First-principles data

Compound, Symmetry, Functional, "n (λ = 589 nm, E at 57° to c)", "n (λ = 589 nm, E at 47° to b)", "n (λ = 589 nm, E at 41° to c)"
triclinic Fe14O15, "P-1, #2", r²SCAN+U shifted to the HSE06 gap, 1.71, 2.32, 2.54